Q: What does PET-MAD-S 1.6+D3(BJ) (machine-learned potential) give for Ba2ZrTiO6 (Amm2) (+1% biaxial strain in the (100) plane)?
A: The minimum optical phonon frequency ω_min at the Γ point (imaginary modes negative) is 89.88 1/cm.

Task: estimate the DFT (PBE) result for Hf3Sn3N8 (P-6).
Answer: minimum optical phonon frequency ω_min at the Γ point (imaginary modes negative) 52.45 1/cm

Task: estimate the DFT (PBEsol) result for cubic ZrN ((001) plane strained biaxially by +1.6%).
Answer: minimum optical phonon frequency ω_min at the Γ point (imaginary modes negative) 456.2 1/cm

Q: What does DFT (PBE) give for hexagonal GaP (P63mc) (cell parameters taken from GaAs)?
A: The minimum optical phonon frequency ω_min at the Γ point (imaginary modes negative) is 83.22 1/cm.